Formula & Functional & Remark & E$_{segr}$ vs the same defect in bulk TaN (<0 = bound) [eV] \\
\hline
diffusion of the pair of substitutional Si and a vacancy on Ta sites along the (10-12) twin boundary in WC-type TaN & r2SCAN & not checked against measurements; not relaxed in its magnetic state & -1.51 \\